Simulation summary

When ZnSiAs2 in I-42d (on the lattice of ZnSiP2) is calculated with HSE06, the calculated direct band gap is 1.488 eV. In the lab, unstrained ZnSiAs2 (chalcopyrite, I-42d) shows a smallest direct gap of 2.13 eV (298 K).
When Al8NiSc2 in P4/mmm, #123 is calculated with PBEsol, the minimum optical phonon frequency ω_min at the Γ point (imaginary modes negative) is 129.8 cm^-1, the ab-plane electron-phonon resistivity at 300 K is 7.743 uOhm cm, the phonon resistivity ρph parallel to c at T = 300 K is 23.61 uOhm cm, the dimensionless electron–phonon coupling λel-ph is 0.209 and the electron MFP at 300 K is 15.63 nm.
We ran r2SCAN on RuBa2BO6 in Fm-3m, #225 (remark: not the ground state) and found that its highest spin magnetic moment among all atomic sites is 1.613 μB.
We ran LDA on NiPSe3 in C2/m, #12 (remark: not the ground state) and found that its near-Fermi-level density of states (DOS, window half-width ≈ 0.2 eV) is 0.735 states/eV per atom, its degree of spin polarisation around EF is -3.29 % and its highest spin magnetic moment among all atomic sites is 0.366 μB.